Crystal, Space group, Case, Functional, Result
CaThN2, No. 141, -, HSE06, enthalpy of formation -1.5 eV per atom
Tl2CrBr4, No. 64, -, r²SCAN+rVV10 fit to orders, spin-wave bandwidth from exchange constants fitted to magnetic orderings 185 meV; Weiss temperature θ from a fit to spin-configuration energies 717 K
LuHfSbO6, No. 163, -, r²SCANh, volume 13 Å^3/atom
CuScO3, No. 161, -, r²SCAN, volume 10 Å^3/atom
IrSn2, No. 225, -, PBE, shear modulus μ 31 GPa; E-modulus 85 GPa
NbRhGe, No. 62, compare: elements, PBEsol, GGA-PBEsol atomic volume 15.14 Å^3/atom; PBEsol formation energy -0.676 eV per atom
CsAlF3, No. 107, -, r²SCAN, ρ 3.62 g cm⁻³; cohesive energy 4.43 eV per atom
1T-VTe2, P-3m1, "double counting: fixed, kelvin: 600", PBEsol+DMFT at 600 K with a fixed double counting, relative DMFT spectral weight of the magnetic ions at the poorer gap edge (taken as 0 for no gap or a gap set by a wide band) 0.0 %
Ti4Nb2C3Cl6, No. 12, -, r²SCAN+D4, ρ 4.32 g cm⁻³; signed distance to the hull of all other phases (positive above) -6 meV per atom; D(E_F) 0.31 per eV per atom
TlUS3, No. 62, -, r²SCAN+rVV10, shear modulus μ 15.6 GPa; E-modulus 40.1 GPa
Ca2ZrBe4Si2, No. 164, no spin, r²SCAN, ρ 2.82 g cm⁻³; cohesive energy 4.06 eV per atom; D(E_F) 0.42 per eV per atom
BeMnCl4, No. 63, -, r²SCAN+U, ρ 2.65 g cm⁻³
UIrGe2, No. 71, -, PBE, volume 19 Å^3/atom
Fe6Zn2C, No. 123, -, r²SCAN, ρ 7.69 g cm⁻³; signed distance to the hull of all other phases (positive above) 86 meV per atom; cohesive energy 4.21 eV per atom; D(E_F) 0.59 per eV per atom
Sr3SCl4, No. 156, -, r²SCAN, enthalpy of formation -2.7 eV per atom
EuPt2In, Pnma, -, PBE, max. atomic moment 6.66 μB; magnetization 0.88 T; absolute DOS spin polarization at E_F 63 %; energy of the lowest non-ferromagnetic order relative to the ferromagnetic state 4 meV per magnetic atom